Mn4NiC2As (P-6m2) / HSE06 / density of states within about 0.2 eV of the Fermi energy: 0.347 states/eV per atom / degree of spin polarisation around EF: -25.35 % / largest local spin magnetic moment μ_spin: 2.827 μ_B
anti-K2NiF4-type Ca4Bi2O, strained +2.4% in shear between [001] and [100] / HLE16 / effective mass of electrons: 0.30 mₑ